DFT results

Ca(OH)2 in Pca21, orthorhombic was studied in r2SCAN+rVV10, where its formation energy equals -2.02 eV/atom. In the lab, Ca(OH)2 (rhombic) shows a formation enthalpy of -235.8 kcal/mol. Within r2SCAN meta-GGA, Pd4BiSb12 in P1 is found to have a formation energy of -0.16 eV/atom. Within r2SCAN meta-GGA, Hg2As3Cl in C2/c, monoclinic is found to have a formation energy of -0.27 eV/atom. Within r2SCAN meta-GGA, Ruddlesden-Popper SrLa2Al2O7 in I4/mmm is found to have a formation energy of -3.51 eV/atom. Within r2SCAN meta-GGA, Er2NiSb2 in P-4m2, tetragonal is found to have a formation energy of -1.11 eV/atom. Within r2SCAN+rVV10, CoNiSn in P63/mmc, hexagonal is found to have a formation energy of 0.11 eV/atom. CuGe4P3 in Pmm2, orthorhombic was studied in r2SCAN meta-GGA, where its formation energy equals -0.09 eV/atom. CrF3·H2O in Cmcm, orthorhombic was studied in DFT (PBE), where its formation energy equals -1.92 eV/atom. Li2BaPbF6 in R3, rhombohedral was studied in DFT (PBEsol), where its formation energy equals -3.04 eV/atom. Within r2SCAN meta-GGA, BaBe2(BO3)2 in P-1 is found to have a formation energy of -2.90 eV/atom. Li4CuAlS4 in P21, monoclinic was studied in DFT (PBE), where its formation energy equals -1.14 eV/atom. HfHgZn in P63/mmc, hexagonal was studied in r2SCAN meta-GGA, where its formation energy equals -0.14 eV/atom.